Crystal & Symmetry & Case & Theory & Remark & Result \\
\hline
HfTiPtS6 & P3m1 & neutral Hf-on-Pt antisite, 36-atom cell, from the pure elements & rVV10 & - & E$_f$ -2.95 eV \\
orthorhombic ordered In$_{0.375}$Ga$_{0.625}$P & Fmm2 & - & DFT-LDA & doubtful: it includes the strain energy of another functional's geometry & formation energy from the elements -0.31 eV atom⁻¹ \\
hexagonal Ga$_3$RuZr$_2$ & P6$_3$/mmc & (10-10) facet, 4.5 Å film & HSE06 hybrid DFT & - & calculated bandgap 0.00 eV \\
B4PAsSb2 & R3m & (11-20) surface, 3.5 Å film & HSE06 hybrid DFT & doubtful: it includes the strain energy of another functional's geometry & surface energy 0.93 J m⁻² \\
monoclinic BiCa$_2$F & P2$_1$/c & (0 0 1) facet, 10.3 Å film & HISS & - & calculated E$_g$^dir 2.395 eV \\
monoclinic AuSSe$_2$SrY & Pm & - & HSE06 hybrid DFT & doubtful: the cell and its end members may not have kept one structure & ΔE$_{mix}$ vs. P21/m SrYAuSe$_3$ and P21/m SrYAuS$_3$ 17.75 meV per atom \\
CoCu2Al4 & R-3m & neutral Al-on-Cu antisite, 28-atom cell, from the pure elements & r2SCAN meta-GGA & - & E$_f$ 0.42 eV \\
tetragonal Co$_2$Fe$_3$Pd & P4/mmm & (1 1 0) facet, 7.7 Å film & HSE06 hybrid DFT & doubtful: it includes the strain energy of another functional's geometry & surface energy 2.03 J m⁻² \\
rhombohedral Al$_4$CoNi$_2$ & R-3m & (0001) facet, 19.4 Å film & SCAN+rVV10 & - & DOS near E$_F$ (about ±0.2 eV) 0.184 states/eV per atom \\
orthorhombic B$_3$N$_2$P & C222 & neutral V$_\text{N}$ center (site 1 of 3), 72-atom cell & r²SCAN+D3(BJ) & - & calculated largest energy gap near the Fermi level 0.509 eV; calculated HOMO-LUMO gap 0.509 eV \\
YAl & Pm-3m & (110) surface, 5.0 Å film & r2SCAN meta-GGA & - & calculated bandgap 0.00 eV \\
tetragonal NbO$_4$V & P-42$_1$m & (1 0 0) facet, 4.7 Å film & vdW-DF & doubtful: it includes the strain energy of another functional's geometry & surface energy 1.05 J m⁻² \\
monoclinic Se$_4$Ta & C2/c & neutral Se$_\text{Ta}$ center, 30-atom cell & r²SCAN+SOC & - & DOS near E$_F$ (about ±0.4 eV) 0.256 states/eV per atom \\
trigonal Cu$_3$In$_2$ & P-3m1 & (0001) facet, 21.5 Å film & DFT (PBEsol) & - & workfunction 4.07 eV \\
monoclinic AsCaFePRh & C2 & - & PBEsol+DMFT & - & largest long-lived d-shell local moment in the paramagnetic state 0.555 Bohr magnetons; maximum short-time (τ = 0) d-shell moment 1.810 Bohr magnetons; mass enhancement factor 1.460 \\
hexagonal AlAuC$_2$Nb$_4$ & P-6m2 & - & HSE06 hybrid DFT & - & DOS near E$_F$ (about ±0.2 eV) 0.312 states/eV per atom \\